DFT results

We ran GGA-PBEsol on the BaPdP(11-20) surface (P6_3/mmc) (t_film = 4.2 Å) and found that its vacuum work function is 2.89 eV.
We ran r²SCAN+D3(BJ) on a nanosheet of TiSTe (R-3m) (layer count 1) (remark: doubtful) and found that its vacuum work function is 4.71 eV.
When the YScIrZn(110) surface (F-43m) (t_film = 4.7 Å) is calculated with HSE, the vacuum work function is 3.12 eV.
We ran GGA-PBEsol on the (100) surface of Sn2Si3C2Ge3 (I-4m2) (5.6 Å film) (remark: doubtful: the cells may differ in a second way, such as a distortion that only some of them made, so their differences needn't come from the stated change) and found that its vacuum work function is 4.78 eV.
We ran N12 on a (110) slab of ytterbium hexaboride (YbB6) (Pm-3m) (t_film = 11.6 Å) and found that its vacuum work function is 4.85 eV. In experiments on YbB6 (Pm-3m), the work function is 3.13 eV (thermionic emission).
When a slab cut parallel to the (110) plane of ScPt2In (about 7 Å thick, with aluminum in place of the outermost indium) is calculated with HSE (remark: doubtful), the vacuum work function is 4.39 eV.
When a slab cut parallel to the (110) plane of NiCu4 (approximately 8 Å thick, {210} in cubic notation, with ruthenium replacing the outermost copper) is calculated with HSE, the vacuum work function is 4.05 eV.
We ran r²SCAN+D3(BJ) on a nanosheet of FeTaTe3 (P2_1/m) (2-layer slab) and found that its vacuum work function is 4.87 eV.
We ran r²SCAN+SOC on the NbTi5C6(010) surface (C2/m) (t_film = 13.8 Å) and found that its vacuum work function is 3.79 eV.
When the V4Pt5Au(110) surface (P4/mmm) (t_film = 3.8 Å) is calculated with HSE, the vacuum work function is 4.89 eV.
When the CrIr5(110) surface (Amm2) (t_film = 5.7 Å) is calculated with r²SCAN (remark: doubtful), the vacuum work function is 4.94 eV.
We ran r²SCAN on tellurium-site iodine in a sheet of Ga2S2Te (substitution level 1/12) and found that its vacuum work function is 5.46 eV.
We ran vdW-DF-cx on the LuCo2Ge2(100) surface (I4/mmm) (t_film = 5.8 Å) and found that its vacuum work function is 4.07 eV.
When the TiCrN(100) surface (P4/nmm) (t_film = 4.4 Å) is calculated with GGA-PBEsol (remark: doubtful), the vacuum work function is 3.70 eV.
When a slab cut parallel to the (101) plane of Fe6Co2N (around 8 Å in thickness, indices relative to the ordered structure's axes, outermost Co exchanged for Cu) is calculated with HSE (remark: doubtful), the vacuum work function is 4.46 eV.
When gallium-site tin in a sheet of ordered In0.75Ga0.25Se0.75S0.25 (substitution level 1/4) is calculated with WC (remark: doubtful), the vacuum work function is 4.60 eV.
When a slab cut parallel to the (100) plane of Ni2InSn2 (thickness ≈ 9 Å, indexed as {100} in the underlying tetragonal cell, Si substituted for the outermost Sn) is calculated with WC, the vacuum work function is 4.52 eV.
When the (11-20) surface of MnFe2Ni (P-6m2) (4.9 Å film) is calculated with HSE (remark: doubtful), the vacuum work function is 3.88 eV.
We ran r²SCAN+SOC on the (110) surface of WMoSi2 (P4mm) (13.4 Å film) and found that its vacuum work function is 4.48 eV.
We ran r²SCAN+D3(BJ)+SOC on the Ti3Pd3Ge2Si(10-10) surface (P-62m) (t_film = 5.7 Å) and found that its vacuum work function is 3.79 eV.
We ran GAM on the PdAg2F5(100) surface (C2/c) (t_film = 10.0 Å) (remark: doubtful) and found that its vacuum work function is 5.74 eV.
We ran GGA-PBEsol on a (010) slab of cobalt phosphosulfide (CoPS) (P2_1/c) (t_film = 8.0 Å) and found that its vacuum work function is 4.97 eV.
When the YScAs(101) surface (P4/nmm) (t_film = 3.6 Å) is calculated with r²SCAN, the vacuum work function is 3.45 eV.
When the (110) surface of V2MoMn (F-43m) (10.4 Å film) is calculated with r²SCAN, the vacuum work function is 4.70 eV.
When the (110) surface of VNi (P4/mmm) (8.8 Å film) is calculated with GGA-PBEsol, the vacuum work function is 4.40 eV.
We ran LDA on the (100) surface of Ti2TaNi2Al5 (P4/mbm) (17.2 Å film) and found that its vacuum work function is 3.93 eV.
We ran r²SCAN on the SrIr2SnSb(100) surface (P4/nmm) (t_film = 8.8 Å) and found that its vacuum work function is 3.79 eV.
We ran MVS on a (100) film of Pt2AgZn2 (about 7 Å thick (on the ordered crystal's own axes)) and found that its vacuum work function is 4.47 eV.
We ran HSE on the LaRuIn(10-10) surface (P-62m) (t_film = 19.3 Å) and found that its vacuum work function is 2.57 eV.
We ran HSE on the (010) surface of Mn2Pt6Ni (Fmmm) (11.3 Å film) (remark: not the ground state; doubtful) and found that its vacuum work function is 5.37 eV.
We ran v2-sregTM on the La2Rh3Zn(10-10) surface (P6_3/mmc) (t_film = 9.6 Å) and found that its vacuum work function is 2.94 eV.
When the CeRh2Sn2(100) surface (P4/nmm) (t_film = 6.6 Å) is calculated with GGA-PBEsol, the vacuum work function is 3.91 eV.